Relaxed structures from a DFT study of HI adsorbed on Ru(0001) precovered with 1.3 cod per nm²

They can include metastable forms and reference structures, such as a clean host or a free molecule. Learned potentials proposed many of the starting structures, and made any amorphous part.

A slab (C16H25IRu100), relaxed in rev-vdW-DF2 with the first 50 atoms held:
142
Lattice="13.5531 0 0 -6.7765 11.7373 0 0 0 25" pbc="T T F"
Ru 0 1.565 6
Ru 2.711 1.565 6
Ru 5.421 1.565 6
Ru 8.132 1.565 6
Ru 10.842 1.565 6
Ru -1.355 3.912 6
Ru 1.355 3.912 6
Ru 4.066 3.912 6
Ru 6.777 3.912 6
Ru 9.487 3.912 6
Ru -2.711 6.26 6
Ru 0 6.26 6
Ru 2.711 6.26 6
Ru 5.421 6.26 6
Ru 8.132 6.26 6
Ru -4.066 8.607 6
Ru -1.355 8.607 6
Ru 1.355 8.607 6
Ru 4.066 8.607 6
Ru 6.776 8.607 6
Ru -5.421 10.955 6
Ru -2.711 10.955 6
Ru 0 10.955 6
Ru 2.711 10.955 6
Ru 5.421 10.955 6
Ru 1.355 0.782 8.138
Ru 4.066 0.782 8.138
Ru 6.777 0.782 8.138
Ru 9.487 0.782 8.138
Ru 12.198 0.782 8.138
Ru 0 3.13 8.138
Ru 2.711 3.13 8.138
Ru 5.421 3.13 8.138
Ru 8.132 3.13 8.138
Ru 10.843 3.13 8.138
Ru -1.355 5.477 8.138
Ru 1.355 5.477 8.138
Ru 4.066 5.477 8.138
Ru 6.777 5.477 8.138
Ru 9.487 5.477 8.138
Ru -2.711 7.825 8.138
Ru 0 7.825 8.138
Ru 2.711 7.825 8.138
Ru 5.421 7.825 8.138
Ru 8.132 7.825 8.138
Ru -4.066 10.172 8.138
Ru -1.355 10.172 8.138
Ru 1.355 10.172 8.138
Ru 4.066 10.172 8.138
Ru 6.777 10.172 8.138
Ru 10.83 1.543 10.269
Ru 0.005 1.563 10.271
Ru 2.714 1.559 10.283
Ru 5.421 1.557 10.283
Ru 8.153 1.56 10.263
Ru -1.353 3.908 10.266
Ru 1.363 3.907 10.269
Ru 4.071 3.935 10.277
Ru 6.768 3.914 10.268
Ru 9.488 3.911 10.259
Ru 2.724 6.247 10.264
Ru 5.412 6.247 10.272
Ru -2.71 6.254 10.271
Ru -0.005 6.26 10.26
Ru 8.145 6.264 10.255
Ru -4.073 8.611 10.28
Ru -1.359 8.616 10.269
Ru 1.37 8.614 10.28
Ru 4.07 8.584 10.273
Ru 6.778 8.603 10.269
Ru -2.709 10.95 10.264
Ru -5.423 10.955 10.268
Ru 0.013 10.952 10.276
Ru 2.712 10.98 10.262
Ru 5.423 10.96 10.264
Ru 1.365 0.792 12.335
Ru 4.07 0.751 12.338
Ru 0 3.116 12.322
Ru 2.678 3.069 12.328
Ru 8.179 3.159 12.335
Ru 10.869 3.184 12.32
Ru -1.351 5.409 12.312
Ru 9.487 5.491 12.315
Ru 8.138 7.838 12.326
Ru -0.002 7.858 12.341
Ru 5.449 7.882 12.32
Ru 1.333 10.145 12.321
Ru 6.803 10.141 12.321
Ru -4.088 10.193 12.334
Ru -1.353 10.207 12.337
Ru 4.085 10.151 12.345
Ru 6.77 0.739 12.367
Ru 12.227 0.796 12.371
Ru 5.372 3.113 12.354
Ru 1.334 5.422 12.351
Ru 6.816 5.482 12.352
Ru -2.73 7.824 12.363
Ru 2.741 7.816 12.357
Ru 9.495 0.777 12.829
Ru 4.072 5.46 12.827
H 6.818 1.094 14.238
H 7.945 3.101 14.169
H 5.605 3.321 14.244
H 6.817 5.281 14.211
H 1.256 5.682 14.181
H 2.441 7.637 14.211
H 4.277 10.241 14.202
H 12.163 0.481 14.251
C 8.679 2.193 14.32
C 2.414 5.488 14.32
C 5.669 5.475 14.341
C 3.528 11.134 14.338
C 11.027 0.654 14.407
C 7.956 0.939 14.404
C 4.921 4.233 14.422
C 3.154 6.732 14.388
I -1.366 8.065 14.681
H 6.112 7.468 14.935
H 1.938 3.522 14.974
H 10.146 3.594 14.95
H 2.024 9.762 14.954
C 9.716 2.651 15.333
C 2.537 4.373 15.347
C 5.529 6.617 15.334
C 2.479 10.69 15.346
H -1.324 6.497 15.476
C 10.845 1.637 15.56
C 3.983 3.912 15.582
C 4.076 7.056 15.562
C 1.37 11.724 15.58
H 11.791 2.181 15.708
H 3.988 2.823 15.746
H 4.055 8.141 15.746
H 0.42 11.2 15.768
H 9.216 2.904 16.291
H 2.065 4.69 16.299
H 6.01 6.34 16.293
H 2.968 10.418 16.304
H 8.358 0.586 16.482
H 10.67 1.056 16.483
H 4.395 4.37 16.498
H 3.662 6.582 16.469

A slab (C16H25IRu100), relaxed in rev-vdW-DF2 with the first 50 atoms held:
142
Lattice="13.5531 0 0 -6.7765 11.7373 0 0 0 25" pbc="T T F"
Ru 0 1.565 6
Ru 2.711 1.565 6
Ru 5.421 1.565 6
Ru 8.132 1.565 6
Ru 10.842 1.565 6
Ru -1.355 3.912 6
Ru 1.355 3.912 6
Ru 4.066 3.912 6
Ru 6.777 3.912 6
Ru 9.487 3.912 6
Ru -2.711 6.26 6
Ru 0 6.26 6
Ru 2.711 6.26 6
Ru 5.421 6.26 6
Ru 8.132 6.26 6
Ru -4.066 8.607 6
Ru -1.355 8.607 6
Ru 1.355 8.607 6
Ru 4.066 8.607 6
Ru 6.776 8.607 6
Ru -5.421 10.955 6
Ru -2.711 10.955 6
Ru 0 10.955 6
Ru 2.711 10.955 6
Ru 5.421 10.955 6
Ru 1.355 0.782 8.138
Ru 4.066 0.782 8.138
Ru 6.777 0.782 8.138
Ru 9.487 0.782 8.138
Ru 12.198 0.782 8.138
Ru 0 3.13 8.138
Ru 2.711 3.13 8.138
Ru 5.421 3.13 8.138
Ru 8.132 3.13 8.138
Ru 10.843 3.13 8.138
Ru -1.355 5.477 8.138
Ru 1.355 5.477 8.138
Ru 4.066 5.477 8.138
Ru 6.777 5.477 8.138
Ru 9.487 5.477 8.138
Ru -2.711 7.825 8.138
Ru 0 7.825 8.138
Ru 2.711 7.825 8.138
Ru 5.421 7.825 8.138
Ru 8.132 7.825 8.138
Ru -4.066 10.172 8.138
Ru -1.355 10.172 8.138
Ru 1.355 10.172 8.138
Ru 4.066 10.172 8.138
Ru 6.777 10.172 8.138
Ru 1.365 3.913 10.243
Ru -0.005 1.572 10.279
Ru 2.71 1.557 10.266
Ru 5.424 1.572 10.269
Ru 8.153 1.559 10.266
Ru 10.82 1.561 10.275
Ru -1.342 3.915 10.277
Ru 4.059 3.922 10.256
Ru 6.76 3.924 10.25
Ru 9.493 3.902 10.276
Ru -2.706 6.262 10.266
Ru 0.014 6.258 10.29
Ru 2.706 6.254 10.28
Ru 5.418 6.26 10.284
Ru 8.135 6.258 10.274
Ru -4.066 8.613 10.271
Ru -1.359 8.604 10.264
Ru 1.354 8.619 10.28
Ru 4.07 8.607 10.268
Ru 6.77 8.612 10.284
Ru -5.417 10.957 10.27
Ru -2.713 10.954 10.272
Ru 0.007 10.967 10.275
Ru 2.712 10.98 10.264
Ru 5.423 10.966 10.274
Ru 1.341 0.753 12.328
Ru 4.092 0.77 12.324
Ru 6.709 0.782 12.326
Ru 12.275 0.783 12.328
Ru 2.735 3.103 12.328
Ru 5.41 3.123 12.305
Ru 6.787 5.439 12.307
Ru -1.378 5.498 12.317
Ru -2.668 7.849 12.335
Ru 2.69 7.827 12.315
Ru 5.432 7.842 12.33
Ru -0.034 7.852 12.325
Ru -4.057 10.199 12.338
Ru -1.376 10.172 12.329
Ru 6.801 10.192 12.327
Ru 0.018 3.13 12.351
Ru 8.091 3.135 12.352
Ru 10.879 3.128 12.367
Ru 9.489 5.479 12.352
Ru 8.115 7.835 12.364
Ru 1.305 10.198 12.369
Ru 4.122 10.192 12.354
Ru 1.339 5.501 12.459
Ru 4.1 5.516 12.49
Ru 9.492 0.786 12.829
H 2.819 2.661 14.198
H 10.561 3.238 14.247
H 8.282 3.286 14.196
H 3.929 10.016 14.178
H 1.601 10.064 14.232
C 8.683 2.19 14.333
H 0.343 3.614 14.329
C 1.264 4.279 14.293
H 2.55 8.103 14.268
C 3.504 11.109 14.324
C 10.132 2.174 14.411
C 4.134 6.563 14.419
C 2.055 11.121 14.398
H 5.033 7.228 14.469
C 4.47 5.178 14.617
C 0.915 5.651 14.582
H 5.552 5.014 14.736
H -0.171 5.795 14.699
I 9.101 6.803 14.68
C 2.433 3.506 14.88
H 6.736 1.607 14.954
C 2.936 7.302 14.981
H 5.445 11.672 14.976
C 11.187 0.036 15.349
C 7.768 1.513 15.34
C 3.676 4.19 15.456
H 7.781 5.987 15.546
C 1.686 6.584 15.5
C 8.089 0.029 15.566
C 10.873 1.522 15.575
H 11.816 2.067 15.741
H 2.011 2.854 15.674
H 4.365 3.364 15.705
H 0.372 11.217 15.732
H 0.987 7.39 15.784
H 3.314 7.949 15.801
H 7.792 2.07 16.298
H 4.371 11.214 16.305
H 3.42 4.659 16.423
H 1.928 6.061 16.442
H 10.268 1.66 16.488
H 1.921 11.634 16.479

A slab (C16H25IRu100), relaxed in rev-vdW-DF2 with the first 50 atoms held:
142
Lattice="13.5531 0 0 -6.7765 11.7373 0 0 0 25" pbc="T T F"
Ru 0 1.565 6
Ru 2.711 1.565 6
Ru 5.421 1.565 6
Ru 8.132 1.565 6
Ru 10.842 1.565 6
Ru -1.355 3.912 6
Ru 1.355 3.912 6
Ru 4.066 3.912 6
Ru 6.777 3.912 6
Ru 9.487 3.912 6
Ru -2.711 6.26 6
Ru 0 6.26 6
Ru 2.711 6.26 6
Ru 5.421 6.26 6
Ru 8.132 6.26 6
Ru -4.066 8.607 6
Ru -1.355 8.607 6
Ru 1.355 8.607 6
Ru 4.066 8.607 6
Ru 6.776 8.607 6
Ru -5.421 10.955 6
Ru -2.711 10.955 6
Ru 0 10.955 6
Ru 2.711 10.955 6
Ru 5.421 10.955 6
Ru 1.355 0.782 8.138
Ru 4.066 0.782 8.138
Ru 6.777 0.782 8.138
Ru 9.487 0.782 8.138
Ru 12.198 0.782 8.138
Ru 0 3.13 8.138
Ru 2.711 3.13 8.138
Ru 5.421 3.13 8.138
Ru 8.132 3.13 8.138
Ru 10.843 3.13 8.138
Ru -1.355 5.477 8.138
Ru 1.355 5.477 8.138
Ru 4.066 5.477 8.138
Ru 6.777 5.477 8.138
Ru 9.487 5.477 8.138
Ru -2.711 7.825 8.138
Ru 0 7.825 8.138
Ru 2.711 7.825 8.138
Ru 5.421 7.825 8.138
Ru 8.132 7.825 8.138
Ru -4.066 10.172 8.138
Ru -1.355 10.172 8.138
Ru 1.355 10.172 8.138
Ru 4.066 10.172 8.138
Ru 6.777 10.172 8.138
Ru 8.143 6.264 10.245
Ru 0.006 1.578 10.277
Ru 2.713 1.589 10.265
Ru 5.416 1.576 10.266
Ru 8.138 1.568 10.263
Ru 10.837 1.559 10.266
Ru -1.352 3.925 10.275
Ru 1.375 3.902 10.274
Ru 4.042 3.911 10.269
Ru 6.769 3.92 10.28
Ru 9.484 3.909 10.274
Ru -2.714 6.273 10.252
Ru -0.017 6.271 10.255
Ru 2.718 6.259 10.267
Ru 5.438 6.267 10.276
Ru -4.071 8.603 10.281
Ru -1.361 8.609 10.289
Ru 1.358 8.603 10.268
Ru 4.063 8.607 10.27
Ru 6.789 8.609 10.293
Ru -5.425 10.966 10.279
Ru -2.705 10.956 10.266
Ru -0.004 10.954 10.277
Ru 2.71 10.964 10.269
Ru 5.425 10.955 10.289
Ru 9.441 0.746 12.34
Ru 6.809 0.787 12.325
Ru 5.491 3.127 12.323
Ru 8.091 3.116 12.314
Ru -0.023 3.159 12.315
Ru -1.357 5.484 12.304
Ru 6.797 5.475 12.345
Ru 9.504 5.471 12.321
Ru 0.048 7.816 12.314
Ru 2.715 7.857 12.327
Ru 5.381 7.854 12.32
Ru -4.087 10.178 12.314
Ru -1.32 10.183 12.336
Ru 1.361 10.173 12.335
Ru 4.062 10.152 12.332
Ru 6.756 10.191 12.331
Ru 1.323 0.806 12.369
Ru 4.124 0.8 12.35
Ru 12.188 0.763 12.364
Ru 10.852 3.141 12.352
Ru 1.33 5.503 12.358
Ru 4.096 5.492 12.369
Ru 8.118 7.849 12.466
Ru -2.672 7.865 12.483
Ru 2.721 3.142 12.824
H 3.955 0.634 14.176
H 1.618 0.71 14.245
H 9.605 5.024 14.192
H 3.81 5.615 14.235
H 1.544 5.658 14.201
C 3.536 1.731 14.317
C 1.939 4.557 14.331
H 7.141 5.991 14.348
C 8.062 6.649 14.313
H -4.174 10.463 14.266
C 2.09 1.756 14.412
C 3.39 4.54 14.39
C -2.603 8.911 14.404
H -1.696 9.569 14.447
C -2.272 7.524 14.607
C 7.726 8.022 14.6
I 10.968 1.789 14.693
H -1.19 7.359 14.722
H 6.643 8.178 14.723
H 5.488 2.293 14.944
C 9.232 5.866 14.883
H 0 3.956 14.972
C -3.79 9.659 14.977
C 4.456 2.403 15.326
C 1.037 3.884 15.351
C -3.066 6.538 15.449
C 4.153 3.893 15.543
C -5.039 8.951 15.508
C 1.389 2.413 15.599
H 5.102 4.434 15.68
H 8.815 5.214 15.68
H -2.381 5.706 15.69
H 0.471 1.853 15.832
H 7.824 9.762 15.8
H -3.399 10.306 15.791
H 11.859 2.794 15.899
H 4.424 1.851 16.287
H 1.052 4.456 16.3
H -3.309 7.005 16.42
H -4.791 8.426 16.448
H 2.042 2.313 16.484
H 3.571 4.044 16.469

A slab (C16H25IRu100), relaxed in rev-vdW-DF2 with the first 50 atoms held:
142
Lattice="13.5531 0 0 -6.7765 11.7373 0 0 0 25" pbc="T T F"
Ru 0 1.565 6
Ru 2.711 1.565 6
Ru 5.421 1.565 6
Ru 8.132 1.565 6
Ru 10.842 1.565 6
Ru -1.355 3.912 6
Ru 1.355 3.912 6
Ru 4.066 3.912 6
Ru 6.777 3.912 6
Ru 9.487 3.912 6
Ru -2.711 6.26 6
Ru 0 6.26 6
Ru 2.711 6.26 6
Ru 5.421 6.26 6
Ru 8.132 6.26 6
Ru -4.066 8.607 6
Ru -1.355 8.607 6
Ru 1.355 8.607 6
Ru 4.066 8.607 6
Ru 6.776 8.607 6
Ru -5.421 10.955 6
Ru -2.711 10.955 6
Ru 0 10.955 6
Ru 2.711 10.955 6
Ru 5.421 10.955 6
Ru 1.355 0.782 8.138
Ru 4.066 0.782 8.138
Ru 6.777 0.782 8.138
Ru 9.487 0.782 8.138
Ru 12.198 0.782 8.138
Ru 0 3.13 8.138
Ru 2.711 3.13 8.138
Ru 5.421 3.13 8.138
Ru 8.132 3.13 8.138
Ru 10.843 3.13 8.138
Ru -1.355 5.477 8.138
Ru 1.355 5.477 8.138
Ru 4.066 5.477 8.138
Ru 6.777 5.477 8.138
Ru 9.487 5.477 8.138
Ru -2.711 7.825 8.138
Ru 0 7.825 8.138
Ru 2.711 7.825 8.138
Ru 5.421 7.825 8.138
Ru 8.132 7.825 8.138
Ru -4.066 10.172 8.138
Ru -1.355 10.172 8.138
Ru 1.355 10.172 8.138
Ru 4.066 10.172 8.138
Ru 6.777 10.172 8.138
Ru 2.699 1.574 10.25
Ru 2.718 6.267 10.248
Ru 0.008 1.566 10.28
Ru 5.42 1.557 10.28
Ru 8.132 1.561 10.271
Ru 10.833 1.572 10.261
Ru -1.347 3.906 10.282
Ru 1.345 3.905 10.272
Ru 4.067 3.91 10.287
Ru 6.782 3.916 10.288
Ru 9.496 3.916 10.294
Ru -2.709 6.259 10.279
Ru 0.004 6.26 10.264
Ru 5.422 6.272 10.257
Ru 8.13 6.258 10.263
Ru -4.064 8.61 10.277
Ru -1.355 8.609 10.271
Ru 1.368 8.6 10.27
Ru 4.057 8.603 10.276
Ru 6.766 8.604 10.288
Ru -5.427 10.972 10.3
Ru -2.719 10.96 10.274
Ru -0.003 10.956 10.268
Ru 2.702 10.962 10.268
Ru 5.422 10.956 10.27
Ru 6.775 0.729 12.339
Ru 4.06 0.768 12.34
Ru 9.456 0.773 12.322
Ru 12.181 0.774 12.318
Ru 2.704 3.129 12.321
Ru -1.373 5.529 12.328
Ru 1.359 5.496 12.315
Ru 4.083 5.483 12.314
Ru 6.798 5.509 12.318
Ru 9.492 5.506 12.334
Ru -2.704 7.825 12.348
Ru 8.183 7.814 12.328
Ru -0.043 7.851 12.317
Ru -4.052 10.135 12.325
Ru 6.804 10.148 12.327
Ru -1.359 10.171 12.334
Ru 1.324 10.192 12.322
Ru 4.026 10.197 12.316
Ru 5.432 3.142 12.352
Ru 8.145 3.148 12.367
Ru 10.843 3.145 12.351
Ru 1.349 0.767 12.497
Ru -0.038 3.158 12.476
Ru 2.696 7.833 12.472
Ru 5.452 7.852 12.484
H 11.905 0.503 14.225
H 3.85 10.536 14.237
C -1.093 2.65 14.336
H 2.903 3.434 14.263
H 4.246 5.15 14.263
H 1.739 6.003 14.34
C 2.638 6.687 14.333
H 3.358 0.846 14.433
C 2.332 1.3 14.39
H 11.428 3.112 14.375
C 5.454 8.991 14.362
H 6.349 9.67 14.392
C 1.302 0.325 14.635
C -0.071 3.635 14.595
C 5.827 7.627 14.627
C 2.243 8.048 14.593
I 6.786 2.711 14.685
H -0.482 4.649 14.716
H 1.156 8.169 14.71
H 6.91 7.49 14.757
H -5.076 11.047 14.769
C 12.398 1.255 14.929
C 3.819 5.955 14.949
C 4.253 9.724 14.936
C 2.384 2.704 14.966
C 0.079 0.558 15.509
C 1.136 3.42 15.497
C 5.034 6.69 15.515
C 3.001 9.022 15.473
H 6.807 4.213 15.63
H 11.617 1.28 15.717
H 2.299 9.84 15.712
H 3.132 2.683 15.787
H 1.478 4.422 15.807
H 3.416 5.32 15.766
H 5.729 5.893 15.837
H 4.632 10.367 15.756
H 6.509 11.301 15.836
H 0.382 1.061 16.442
H 0.811 2.941 16.436
H 4.749 7.216 16.443
H 3.231 8.542 16.442
